Computed values

## zirconium(III) nitride (No. 225), constant hydrostatic P = 4 GPa, tension ∥ [100], other σij relaxed, σ and ε referenced to the state under P alone
r2SCAN results
remark: past the first instability in r2SCAN
ΔH at tensile strain ε = 10%: 138.4 meV/atom
ΔH at tensile strain ε = 12.5%: 197.1 meV/atom
ΔH at tensile strain ε = 15%: 255.8 meV/atom
ΔH at tensile strain ε = 17.5%: 313.0 meV/atom

## zinc monoxide (No. 186), hexagonal wurtzite, hydrostatic pressure held at 8 GPa, stretched along [21̄1̄0], other stresses kept at their hydrostatic values, stress and strain zeroed after pressurization
r2SCAN results
ΔH at tensile strain ε = 1%: 0.4 meV/atom
ΔH at tensile strain ε = 2.5%: 2.2 meV/atom
ΔH at tensile strain ε = 5%: 8.2 meV/atom
ΔH at tensile strain ε = 7.5%: 17.7 meV/atom
ΔH at tensile strain ε = 10%: 30.0 meV/atom
ΔH at tensile strain ε = 12.5%: 44.4 meV/atom

## scandium trialuminide (No. 221), L12 structure, shear along [112̄] on (111) at a constant pressure of 4 GPa, other stresses relaxed, stress and strain taken relative to the hydrostatic state
r2SCAN results
ΔH_strain at 1.4% shear strain: 0.9 meV/atom
ΔH_strain at 3.5% shear strain: 5.6 meV/atom
ΔH_strain at 7% shear strain: 21.3 meV/atom
ΔH_strain at 10.5% shear strain: 44.3 meV/atom
ΔH_strain at 14% shear strain: 71.0 meV/atom
ΔH_strain at 17.5% shear strain: 98.9 meV/atom

## cobalt metal (No. 194), constant hydrostatic P = 8 GPa, tension ∥ [0001], other σij relaxed, σ and ε referenced to the state under P alone
PBEsol results
ΔH at tensile strain ε = 1%: 1.5 meV/atom
ΔH at tensile strain ε = 2.5%: 8.7 meV/atom
ΔH at tensile strain ε = 5%: 32.7 meV/atom
ΔH at tensile strain ε = 7.5%: 69.1 meV/atom
ΔH at tensile strain ε = 10%: 115.7 meV/atom

## RuSi (Pm-3m), under a constant hydrostatic pressure of 4 GPa, in shear on (110) along [001], other stresses relaxed, stress and strain counted from the hydrostatic state
r2SCAN results
ΔH_strain at 1.4% shear strain: 0.6 meV/atom
ΔH_strain at 3.5% shear strain: 4.0 meV/atom
ΔH_strain at 7% shear strain: 17.3 meV/atom
ΔH_strain at 10.5% shear strain: 40.5 meV/atom